Task: estimate the DFT-r2SCAN result for a free-standing [110] NW (diameter 1.71 nm) of Mo in Im-3m, #229 (65 atoms per unit cell, T = 300 K, transport along the wire axis) (remark: not checked against measurements; the k-mesh may miscount a channel).
Answer: conductance in the ballistic limit 14.1 G₀, Sharvin conductance per unit area 0.479 ×10¹⁵ S/m², per-area ballistic conductance ratio (G/A)/(G/A)_bulk 0.417 and (σ/τ)/(σ/τ)_bulk at equal constant τ 0.141